Computed values

Task: estimate the HSE06 result for a Te-for-Cl substitution (1-fold site) in tetragonal Ru<sub>2</sub>K<sub>4</sub>OCl<sub>10</sub> (I4/mmm) (1 in 20).
Answer: lattice constant a 7.302 Å, lattice constant c 17.47 Å, mean distance from the doped site to its nearest neighbour 2.557 Å and change in volume per atom 2.532 %